First-principles data

| crystal | space group | case | functional | remark | γ_surf [J m⁻²] |
|---|---|---|---|---|---|
| monoclinic Sr2UCu2S5 (010) | C2/m | thickness t = 7.8 Å | GGA-PBEsol | - | 0.83 |
| Y2Pt6Si | C2/m | (001) surface, 11.7 Å film | vdW-DF3-opt1 | doubtful: it includes the strain energy of another functional's geometry | 1.16 |
| monoclinic CdZn3S2Se2 (010) | Cm | thickness t = 5.9 Å | GGA-PBEsol | - | 0.46 |
| Y3ScAl4 | P4/mmm | (110) surface, 9.9 Å film | r2SCAN+D3(BJ)-ATM | - | 1.29 |
| TiNiAl2 | P4/mmm | (110) surface, 4.0 Å film | PBEsol+SOC | - | 1.86 |
| orthorhombic Pb4Se3Te (100) | Imm2 | thickness t = 15.5 Å | HSE | doubtful: it includes the strain energy of another functional's geometry | 0.16 |
| tetragonal MgTiAu4 (110) | P4/mmm | thickness t = 9.6 Å | HSE12 | doubtful: it includes the strain energy of another functional's geometry | 1.13 |
| orthorhombic HfRhAs (010) | Pnma | thickness t = 7.8 Å | PET-OMAD-S (machine-learned potential) | - | 1.87 |
| Pt4CuSn | C2/m | (100) surface, 4.4 Å film | GGA-PBEsol | - | 1.49 |
| orthorhombic CuBSe2 (010) | Pna21 | thickness t = 7.3 Å | GGA-PBEsol | - | 0.32 |
| Ba4As2O | I4mm | (100) surface, 10.1 Å film | GGA-PBEsol | - | 0.45 |
| orthorhombic FeAl (001) | Imma | thickness t = 4.1 Å | GGA-PBEsol | - | 1.89 |
| orthorhombic SrZnO2 (100) | Pnma | thickness t = 5.8 Å | BEEF-vdW | doubtful: it includes the strain energy of another functional's geometry | 1.00 |
| cubic ScAuZnIn (110) | F-43m | thickness t = 11.7 Å | PET-OMat-S (machine-learned potential) | - | 0.79 |
| hexagonal Ir3Zn (11-20) | P-6m2 | thickness t = 6.8 Å | MACE-MPA-0 (machine-learned potential) | - | 2.27 |
| orthorhombic Nb5Mo (010) | Cmmm | thickness t = 13.7 Å | SG4 | - | 2.46 |
| tetragonal Pt2Ni3 (101) | I4/mmm | thickness t = 5.3 Å | MEAM (force field) | - | 1.64 |
| orthorhombic LaZnAl (110) | Pnma | thickness t = 7.9 Å | GGA-PBEsol | - | 1.38 |
| tetragonal Mg2ZnN2 (110) | I4/mmm | thickness t = 11.1 Å | r²SCAN | - | 0.72 |
| tetragonal FeGaAl (100) | I4mm | thickness t = 12.1 Å | GGA-PBEsol | doubtful | 2.27 |
| rhombohedral Cd5S2Se3 (11-20) | R3m | thickness t = 8.5 Å | vdW-DF3-opt2 | doubtful: it includes the strain energy of another functional's geometry | 0.43 |
| rock salt KBr (001) | - | thickness t = 19.7 Å | DFT-LDA | doubtful: it includes the strain energy of another functional's geometry | 0.17 |
| tetragonal U2Co2Sn (100) | P4/mbm | thickness t = 10.8 Å | PET-OMat-S (machine-learned potential) | - | 1.41 |
| Sr2NiCu | R3m | (11-20) surface, 6.2 Å film | MACE-MPA-0 (machine-learned potential) | - | 0.57 |
| RuIrO4 | I41md | (110) surface, 11.2 Å film | HSE | doubtful: it includes the strain energy of another functional's geometry | 2.16 |
| PtPd2Al | I4/mcm | (101) surface, 6.7 Å film | GGA-PBEsol | - | 1.78 |
| hexagonal Y3Ir2NiAl3 (10-10) | P-62m | thickness t = 6.0 Å | r²SCAN | - | 1.60 |
| Sc2NiAg | P4/mmm | (110) surface, 4.5 Å film | BEEF-vdW | doubtful: it includes the strain energy of another functional's geometry | 1.15 |
| trigonal Li2NbF6 (10-10) | P-31m | thickness t = 17.1 Å | GGA-PBEsol | - | 0.28 |
| tetragonal Co2B (100) | I4/mcm | thickness t = 9.8 Å | vdW-DF2 | doubtful: it includes the strain energy of another functional's geometry | 2.44 |
| orthorhombic V4WRu (100) | Cmmm | thickness t = 4.2 Å | GGA-PBEsol | - | 3.12 |
| monoclinic Mg3Y4Ru2 (110) | P2/m | thickness t = 10.2 Å | HSE | doubtful: it includes the strain energy of another functional's geometry | 1.17 |